Calculated properties

CF3⁻ formation via the gas-phase ion-pair process Al(CF3) + e → CF3⁻ + Al⁺ + e | CCSD(T)//ωB97X-D3(BJ) (remark: not checked against measurements) | 0 K thermochemical threshold energy 7.30 eV
gaseous LaH, name: lanthanum monohydride | r2SCAN-D4//ωB97X-D3(BJ) | singlet-to-triplet electronic energy change 0.00 eV
SnO2:Si (P42/mnm, 4.17% of the Sn sublattice, [Si] = 1.1×10²¹ cm⁻³), neutral dopants arranged periodically, fixed undoped r2SCAN cell, without spin-orbit interaction | r²SCAN (remark: not checked against measurements) | impurity potential seen by electrons 1.50 eV from E_C at a crystal momentum transfer of 0.65 Å⁻¹ (rms matrix element × V_cell) 51 eV Å³
gaseous Ni(MeCp)H, name: hydrido(methylcyclopentadienyl)nickel | ωB97M-V//ωB97X-D3(BJ) | Ni(3d) character of the attached electron's orbital at the anion's equilibrium geometry 73 % | C(2p) character of the attached electron's orbital at the anion's equilibrium geometry 12 % | Ni(4s) character of the attached electron's orbital at the anion's equilibrium geometry 11 % | RMS orbital radius of the additional electron in the relaxed negative ion 1.4 Å